DFT results

According to DFT-r2SCAN, AgAsI2F6 (P2/m) has an enthalpy of formation of -1.66 eV per atom.